First-principles data

Calculations on an unsupported 4-cation-layer ZrO2 (100) slab cleaved from the centrosymmetric orthorhombic Pbcn phase (indexed with a = 5.0 Å, b = 5.6 Å, c = 5.2 Å, no adsorbates) with r2SCAN+rVV10 (remark: not checked against measurements; the Pbcn crystal isn't quite a minimum; the film left that phase as it relaxed, and what it became depends on the search) yield an effective coordination number (ECoN) of cation layer 1, counted from the surface (average of the two surfaces) of 4.8 and an effective coordination number (ECoN) of cation layer 2, counted from the surface (average of the two surfaces) of 6.3.
Calculations on the Sc + Tc system (two neutral atoms in free space) (lowest-lying state found, measured from the free-atom dissociation limit) with scalar-relativistic Hartree-Fock (remark: not checked against measurements) yield an E_int at R = 0.25 Å of 9432.3 eV, an E_int at R = 0.3 Å of 6285.8 eV, an E_int at R = 0.35 Å of 4255.9 eV, an E_int at R = 0.4 Å of 2954.0 eV, an E_int at R = 0.45 Å of 2124.0 eV and an E_int at R = 0.5 Å of 1565.5 eV.